Calculations on Zr5BN4 (I4/m) with LDA yield an average DOS within approximately ±0.4 eV of the Fermi level of 0.287 states/eV per atom.
With rVV10, we obtain for a 2D sheet of GeC (#10) (3-layer stack) a calculated electronic band gap of 0.00 eV.
With r²SCAN, we obtain for the Ti2Ru3Ni2Al3 (110) surface (#12) (slab thickness = 8.0 Å) a work function of 4.46 eV.
Calculations on a sheet of CaSn2O3 (Pnma) (1 layer) with LDA (remark: doubtful: it includes the strain energy of another functional's geometry) yield an E_form of -2.11 eV per atom.
Calculations on a neutral scandium-on-magnesium antisite defect (Sc_Mg) in MgLa5Sc2 (#107) (calculated in a cell of 32 atoms) with HSE06 yield an average DOS within approximately ±0.4 eV of the Fermi level of 0.963 states/eV per atom.
With r2SCAN+rVV10, we obtain for ordered MoS0.5Te1.25Se0.25 (#6) a compression modulus of 43 GPa.
With HSE06, we obtain for Au3Cu12Zn10Ag2 (#12) (closely spaced dopants) (remark: doubtful) an average DOS within approximately ±0.4 eV of the Fermi level of 0.262 states/eV per atom.
With HSE06, we obtain for a neutral vacant oxygen site (Va_O) in KAsSeO6 (#149) (calculated in a cell of 27 atoms) a calculated largest energy gap near the Fermi level of 3.858 eV and a calculated energy of the lowest unoccupied state relative to the highest occupied state of 3.858 eV.
With HSE06, we obtain for the Ag2CuAl4 (010) surface (#44) (slab thickness = 9.6 Å) (remark: doubtful: the cell's symmetry or starting geometry may have kept it from a lower structure) a work function of 4.33 eV.
Calculations on Ir4RhCu2 (#71) with HSE06 yield an average DOS within approximately ±0.4 eV of the Fermi level of 0.738 states/eV per atom.
Calculations on substitutional titanium on the zirconium site (Ti_Zr) in Hf3Zr3FeBi2 (#157) (1-in-9 replacement) with HSE06 yield a substitution energy E_sub of 0.13 eV.
Calculations on a neutral La vacancy in BaMg2LaCo (P4/mmm) (30-atom cell) with PBEsol yield an average DOS within approximately ±0.4 eV of the Fermi level of 0.835 states/eV per atom.